Calculated properties

At the LAK on r2SCAN geometries level, an H atom (neighbours In at 1.68 Å (which has 3 O); nearest O at 2.36 and 2.58 Å) at an O vacancy with one H 2.4 Å away (charge 0; as H on metal; the missing O was bonded to 2 In and 1 Zn; the metals nearest to the vacant site are In at 1.9 Å, In at 2.3 Å, Zn at 2.4 Å, In at 3.2 Å and Zn at 3.3 Å) in low-density a-InGaZnO4 (ρ = 5.53 g/cm³) (remark: not checked against measurements; a learned potential made the glass; this form is never the stable one in HSE06) shows an isotropic ¹H hyperfine coupling of 80.6 MHz, a principal ¹H hyperfine value (smallest in size) of 79.3 MHz, a principal ¹H hyperfine value (middle in size) of 79.6 MHz and a principal ¹H hyperfine value (largest in size) of 83.1 MHz.